Calculated properties

With r2SCAN+rVV10, we obtain for Si2H6/GaN(10-10), clean surface (undissociated, 1.01 molecules/nm²) (remark: at best metastable, as a reacted form is lower in r2SCAN+rVV10) a vacuum level shift upon adsorption of -0.28 eV.
With r2SCAN+rVV10, we obtain for GaMe3 adsorbed on Si(111), with one OH on each top Si atom (undissociated, 0.87 molecules/nm²) (remark: an idealized termination) a vacuum level shift upon adsorption of 0.47 eV.
Calculations on adsorbed WCl5 on the clean p(2×2)-reconstructed Si0.5Ge0.5(100) surface with buckled dimers (undissociated, 0.82 molecules/nm²) with r2SCAN+rVV10 (remark: distant slab atoms move, so it may depend on the cell's size; one random arrangement of the alloy; at best metastable, as a reacted form is lower in r2SCAN+rVV10) yield a vacuum level shift upon adsorption of 0.78 eV and a magnitude of the net Hirshfeld spin moment on the adsorbate of 1.86 μ_B.